Computed values

* Pca2_1 Hf0.5Zr0.5O2 (100) slab in vacuum (6 cation layers), polar axis c, Hf and Zr in alternate planes, 1×2 cell, bare, doped with 2 Ga for Hf and 1 O vacancy per 51 Å² cell, dopants in the outermost cation layer at the face with the lower vacuum level before doping: LDA on r2SCAN+rVV10 geometries (remark: not checked against measurements; the doped film is only metastable) solution energy (taking up β-Ga2O3 and giving off monoclinic HfO2) -0.314 eV per Ga, change on doping in the vacuum-level step (face with the higher vacuum level before doping minus face with the lower vacuum level before doping) -0.23 eV